a single In adatom at a close-packed step of Rh(100); DFT (PBEsol) (remark: the same calculation in r2SCAN+rVV10 missed its lab check on barriers); hopping barrier on the upper terrace: 0.562 eV; hopping barrier along the step's foot: 0.398 eV; barrier for descending the step by a hop, from its upper edge: 0.804 eV; Ehrlich-Schwoebel barrier by a hop (descent saddle less terrace saddle): 0.315 eV